Simulation summary

Hg₃IrBr₉ (space group P-3)
functional: r2SCAN+rVV10
total magnetic moment per atom: 0.00 μB/atom

CaCuP (10-12) surface (space group P6₃/mmc)
functional: r2SCAN+rVV10
surface formation energy: 1.17 J/m^2

V₅Al₁₇ (space group I4/mmm)
functional: r²SCAN
formation energy: -0.27 eV atom⁻¹

Ni₄IrB₃ (213) surface (space group I4/mcm), NM calculation
functional: r²SCAN
surface formation energy: 1.71 J/m^2

Ac2SiO4Te (space group Pbcm)
functional: r2SCAN+rVV10
formation energy: -3.32 eV atom⁻¹

La₃Ge₅ (space group P-62c)
functional: r²SCAN
resistivity–mean free path product: 40.9 10⁻¹⁶ Ω m²
best-axis ρλ product: 30.2 10⁻¹⁶ Ω m²
ρλ along the worst axis: 137.8 10⁻¹⁶ Ω m²
current spin polarization (I_maj − I_min)/(I_maj + I_min): 0.00 %

La₅Y₃O₁₂ (0001) surface (space group P3m1)
functional: r²SCAN
surface formation energy: 0.93 J/m^2

Zn13Sb2O16F4 (space group I-4)
functional: HSE06
total magnetic moment per atom: 0.00 μB/atom

luzonite-type In₀.₂₅Ga₀.₇₅P (space group P-43m)
functional: DD-RSH-CAM with spin-orbit coupling
calculated Eg: 2.14 eV

BaGeSi₅N₈ (space group Pmn2₁), silicon-site boron
functional: the study of a defect (r2SCAN, against HSE06's band edges)
formation energy of the dopant with the Fermi level at midgap: 0.48 eV

Al₃MoO₆ (space group P2₁/m)
functional: r2SCAN+U
average volume per atom: 10.4 Å3/atom

Ca₁₀(CO₃)(PO₄)₆ (space group P1)
functional: r²SCAN
total magnetic moment per atom: 0.00 μB/atom

Co8OsO4(SO4)7 (space group Pm)
functional: r2SCAN+U
formation energy: -1.42 eV atom⁻¹

BaVO₂(AsO₄) (space group P2₁/c)
functional: r²SCAN
total magnetic moment per atom: 0.00 μB/atom

K2Cd3Te4 (space group Pnma), (111) surface
functional: r2SCAN+rVV10
surface formation energy: 0.41 J/m^2

ordered InAs₀.₈₇₅P₀.₁₂₅ (space group F-43m), hydrogen interstitial defect
functional: r2SCAN+rVV10, against HSE06's band edges
formation energy of H_i⁺ at the VBM: 1.02 eV

Na₃Hf₃W₈N₁₆ (0001) surface (space group P-3m1)
functional: r2SCAN+rVV10
surface formation energy: 1.10 J/m^2

full-Heusler Co₂TiSi
functional: r²SCAN
crystal density: 6.90 g/cm³
formation energy ΔEcp relative to the most competing phases: -98 meV/atom
E_coh: 5.39 eV atom⁻¹
DOS(EF): 0.20 per eV per atom

Fe₂Co (space group P-3m1)
functional: r²SCAN
formation energy: -0.16 eV atom⁻¹

Dy2Ru2Sn (space group Immm)
functional: r²SCAN
remark: 4f moments left out
total magnetic moment per atom: 0.00 μB/atom

TiV2MoO10 (space group P21)
functional: r2SCAN+rVV10
elastic modulus: 85 GPa

NaSr₂NiCl₃ (space group P4/mmm)
functional: r2SCAN+rVV10
formation energy: -1.55 eV atom⁻¹

Y₆Ni₃Rh₃Bi₄Sb₂ (space group Pmm2)
functional: r²SCAN
formation energy: -0.87 eV atom⁻¹

Nb3AlC2 (space group P-3m1)
functional: LDA
crystal density: 7.12 g/cm³
formation energy ΔEcp relative to the most competing phases: 59 meV/atom
DOS(EF): 0.45 per eV per atom